{"formula": "α-gallium(III) nitride", "case": "Cd_Ga-P_N, charge 0, spin 1/2, about Cs symmetry, nucleus: Ga with 3 N at 1.92 to 1.93 Å and 1 P at 2.23 Å, 2.23 Å from the atom with the most spin", "xc": "HSE", "remark": "the isotropic part lacks core polarization", "gallium-69 hyperfine parameter along the principal axis of weakest coupling [MHz]": -46.0, "intermediate-magnitude principal value of the ⁶⁹Ga hyperfine tensor [MHz]": -51.4, "principal value of A(⁶⁹Ga) with the greatest magnitude [MHz]": -52.4}
{"formula": "beta-gallia", "case": "Ge_Ga-Mg_Ga, charge +1, spin 1/2, on the Ga site with 4 O at a mean 1.84 Å and the Ga site with 6 O at a mean 2.00 Å, about C1 symmetry, nucleus: Ga with 4 O at 1.82 to 1.91 Å, 3.27 Å from the atom with the most spin", "xc": "HSE", "remark": "the isotropic part lacks core polarization", "gallium-69 hyperfine parameter along the principal axis of weakest coupling [MHz]": -38.5, "intermediate-magnitude principal value of the ⁶⁹Ga hyperfine tensor [MHz]": -39.8, "principal value of A(⁶⁹Ga) with the greatest magnitude [MHz]": -40.6}